First-principles data

transition-state theory on r2SCAN+rVV10 predicts that the reaction Hf(NMe2)4 → C8H23HfN4* + H* (by C-H scission; Hf(NMe2)4 = tetrakis(dimethylamido)hafnium) at a full inhibitor layer of acetic acid (bound by AcOH → C2H3O2* + ½ H2; 7.6 per nm²) on bare Ru(0001) surface (1.57 nm² supercell, gas pressure 10 Pa) (remark: not checked against measurements; a higher saddle may lie on the way; a product has no bond to the surface, and might desorb; the inhibitors move aside, over an unknown barrier; with estimated vibrations) has a log10 of the reverse rate constant in s⁻¹ (250 °C) of 1.6.